DFT results

A Sn-on-Al substitution in alpha-Al2O3 (space group R-3c) (charge 0, spin 1/2, about C3 symmetry, nucleus: O with 3 Al at 1.82 to 1.93 Å and 1 Sn at 2.07 Å, 2.07 Å from the atom with the most spin, mean of 3 alike) was studied in PBEsol on HSE06 geometries (remark: this charge is never the stable one), where its isotropic hyperfine parameter a for ¹⁷O equals -123 MHz, its anisotropic ¹⁷O hyperfine coupling constant b (A∥ = a + 2b) equals -20.6 MHz, its ¹⁷O quadrupolar coupling constant CQ equals 1.91 MHz and its atomic spin population (Voronoi partitioning) equals 0.132 electrons. A Sb-on-Hf substitution in ZrHfO4 (space group Pc) (polar orthorhombic phase, Hf and Zr in alternate (001) planes, charge -2, spin 1/2, about C1 symmetry, nucleus: O with 1 Hf at 2.01 Å and 2 Zr at 2.08 to 2.17 Å, 2.17 Å from the atom with the most spin) was studied in DD-PBE0 on HSE06 geometries (remark: this charge is never the stable one; a lower, rearranged state exists), where its isotropic hyperfine parameter a for ¹⁷O equals -1.23 MHz, its anisotropic ¹⁷O hyperfine coupling constant b (A∥ = a + 2b) equals -4.98 MHz, its ¹⁷O quadrupolar coupling constant CQ equals 0.53 MHz and its atomic spin population (Voronoi partitioning) equals 0.067 electrons. Se on O's site in α-quartz SiO2 (space group P3221) (charge -1, spin 1/2, about C1 symmetry, nucleus: O with 2 Si at 1.60 to 1.62 Å, 4.09 Å from the atom with the most spin) was studied in r2SCAN on HSE06 geometries (remark: this charge is never the stable one; in a test radical the isotropic part was over 25% off the all-electron value), where its isotropic hyperfine parameter a for ¹⁷O equals -8.87 MHz and its anisotropic ¹⁷O hyperfine coupling constant b (A∥ = a + 2b) equals -0.61 MHz. A Ni-on-Hf substitution in monoclinic HfO2 (charge -1, spin 1/2, about C1 symmetry, nucleus: O with 3 Hf at 2.13 to 2.30 Å and 1 Ni at 2.22 Å, 2.22 Å from the atom with the most spin) was studied in PBEsol on HSE06 geometries (remark: the ground state is unsure), where its isotropic hyperfine parameter a for ¹⁷O equals -9.88 MHz, its anisotropic ¹⁷O hyperfine coupling constant b (A∥ = a + 2b) equals 1.14 MHz, its ¹⁷O quadrupolar coupling constant CQ equals -2.69 MHz and its atomic spin population (Voronoi partitioning) equals 0.006 electrons. A Pt-on-Zn substitution in B4 ZnO (charge +1, spin 1/2, about Cs symmetry, nucleus: O with 3 Zn at 1.93 to 2.03 Å and 1 Pt at 2.03 Å, 2.03 Å from the atom with the most spin, mean of 2 alike) was studied in r2SCAN on HSE06 geometries (remark: in a test radical the isotropic part was over 25% off the all-electron value), where its isotropic hyperfine parameter a for ¹⁷O equals -9.31 MHz and its anisotropic ¹⁷O hyperfine coupling constant b (A∥ = a + 2b) equals -8.52 MHz. A N–Si defect pair (N_O–Si_Ga) in ZnGaInO4 (space group P2/m) (Ga and Zn ordered in rows, charge +1, spin 1/2, on the O site with 2 Ga and 2 Zn at a mean 2.03 Å, about C1 symmetry, nucleus: O with 1 Si at 1.69 Å and 3 In at 2.27 to 2.32 Å, 2.6 Å from the atom with the most spin) was studied in r2SCAN on HSE06 geometries (remark: in a test radical the isotropic part was over 25% off the all-electron value), where its isotropic hyperfine parameter a for ¹⁷O equals -10.9 MHz and its anisotropic ¹⁷O hyperfine coupling constant b (A∥ = a + 2b) equals -7.75 MHz. F on O's site next to a vacancy of Sn in rutile SnO2 (space group P42/mnm) (charge -2, spin 1/2, about C1 symmetry, nucleus: O with 3 Sn at 2.07 to 2.08 Å, 2.63 Å from the atom with the most spin) was studied in DFT-HSE06, where its isotropic hyperfine parameter a for ¹⁷O equals -12.8 MHz, its anisotropic ¹⁷O hyperfine coupling constant b (A∥ = a + 2b) equals -11.4 MHz, its ¹⁷O quadrupolar coupling constant CQ equals 5.84 MHz, its η equals 0.12, its atomic spin population (Voronoi partitioning) equals 0.061 electrons and its Ns↑ − Ns↓ in the atom's PAW sphere equals 0.002 electrons. A Cu-on-Ti substitution in anatase TiO2 (charge -1, spin 1, about D2d symmetry, nucleus: O with 2 Ti at 1.88 to 1.94 Å and 1 Cu at 1.96 Å, 1.96 Å from the atom with the most spin, mean of 4 alike) was studied in PBEsol on HSE06 geometries, where its isotropic hyperfine parameter a for ¹⁷O equals -30.0 MHz, its anisotropic ¹⁷O hyperfine coupling constant b (A∥ = a + 2b) equals -10.2 MHz, its ¹⁷O quadrupolar coupling constant CQ equals -3.56 MHz and its atomic spin population (Voronoi partitioning) equals 0.128 electrons. Within DFT-HSE06, Mn on In's site in bixbyite In2O3 (space group Ia-3) (charge 0, spin 2, on the In site with 6 O at a mean 2.19 Å, about C2 symmetry, nucleus: O with 3 In at 2.10 to 2.18 Å and 1 Mn at 2.30 Å, 2.3 Å from the atom with the most spin, mean of 2 alike) is found to have an isotropic hyperfine parameter a for ¹⁷O of -11.1 MHz, an anisotropic ¹⁷O hyperfine coupling constant b (A∥ = a + 2b) of -2.24 MHz, a ¹⁷O quadrupolar coupling constant CQ of -1.74 MHz, a η of 0.22, an atomic spin population (Voronoi partitioning) of 0.057 electrons and a Ns↑ − Ns↓ in the atom's PAW sphere of 0.005 electrons. Within PBEsol on HSE06 geometries, O on N's site next to interstitial H in Si2N2O (space group Cmc21) (charge +1, spin 1/2, about C1 symmetry, nucleus: O with 3 Si at 1.77 to 1.80 Å, part of the defect, 2.9 Å from the atom with the most spin) (remark: this charge is never the stable one) is found to have an isotropic hyperfine parameter a for ¹⁷O of -0.38 MHz, an anisotropic ¹⁷O hyperfine coupling constant b (A∥ = a + 2b) of -0.71 MHz, a ¹⁷O quadrupolar coupling constant CQ of 6.25 MHz and an atomic spin population (Voronoi partitioning) of 0.004 electrons. Si on the Hf site in hafnon (HfSiO4) (charge -1, spin 1/2, about C1 symmetry, nucleus: O with 1 Si at 1.61 Å and 1 Hf at 2.02 Å, 2.52 Å from the atom with the most spin) was studied in r2SCAN on HSE06 geometries (remark: in a test radical the isotropic part was over 25% off the all-electron value), where its isotropic hyperfine parameter a for ¹⁷O equals -24.0 MHz and its anisotropic ¹⁷O hyperfine coupling constant b (A∥ = a + 2b) equals -4.65 MHz. C on O's site in monoclinic ZrO2 (space group P21/c) (charge +1, spin 1/2, on the O site with 3 Zr at a mean 2.09 Å, about C1 symmetry, nucleus: O with 3 Zr at 2.05 to 2.13 Å, 2.72 Å from the atom with the most spin) was studied in PBEsol on HSE06 geometries (remark: this charge is never the stable one), where its isotropic hyperfine parameter a for ¹⁷O equals -9.86 MHz, its anisotropic ¹⁷O hyperfine coupling constant b (A∥ = a + 2b) equals -6.66 MHz, its ¹⁷O quadrupolar coupling constant CQ equals 0.49 MHz and its atomic spin population (Voronoi partitioning) equals 0.046 electrons.